| crystal | case | method | shortest bond length Mo-Mo [Å] | longest bond length Mo-Mo [Å] | bond length Mo-N (to the adsorbate) [Å] |
|---|---|---|---|---|---|
| clean Mo(110) | surface Mo atom (bonded to 10 Mo, and to N of the adsorbate; 0.1 Å above the adsorbate-free surface's top heavy atom) beside intact adsorbed HNMe2, adsorbed at a surface density of 0.89 × 10¹⁴ per cm² | r²SCAN+rVV10 | 2.72 | 3.17 | 2.32 |